DFT results

Formula	Symmetry	Theory	Real part of the dielectric function at 633 nm	Imaginary dielectric function ε_2(633 nm)
Sr2Ir2Sn	C2/c	r2SCAN	7.0	16
Y8P3OS4	R-3m	r2SCAN	-2.0	1.9
IrCoFe	I4mm	r2SCAN	-2.5	24
RhZrY	P-62m	r2SCAN	-0.12	14
Sr2Pd6Ge	P-3m1	r2SCAN	-0.80	17
In8IrCa2	P4/mmm	r2SCAN	-17	25
Mg3Ca7	C2/m	r2SCAN	-9.1	5.2
Pt2PdRh4	R-3m	r2SCAN	-32	25
ScY2P2	P4/mbm	r2SCAN	9.2	11
Au3Cs2H6	C2/m	r2SCAN	3.4	1.0
Pd5IrZr6	Immm	r2SCAN	-9.3	12
Y3SiSe2	Immm	r2SCAN	6.5	7.5
Rh2YGe2	P4/nmm	r2SCAN	-4.4	17
AgPd3La2Ge4	P-4m2	r2SCAN	-2.1	12
MgHg2	I4/mmm	r2SCAN	-27	26
Ca2Pd5Au12	R-3m	r2SCAN	-5.0	17
PdCuZn6	C2/m	r2SCAN	-14	19
LaRh2IrAl4	R-3m	r2SCAN	2.8	12
TiTaMoRu	P4mm	r2SCAN	2.1	35
ZrHfAs2Se2	Imm2	r2SCAN	6.4	14
AuCu4Pd4	I4/mmm	r2SCAN	-11	17
Bi4CuRh3Sr2	P-4m2	r2SCAN+rVV10	-3.8	9.9
ZnNi8	I4/mmm	r2SCAN	-12	21
ordered Mg0.2Zn0.8	Cmcm	r2SCAN	-35	28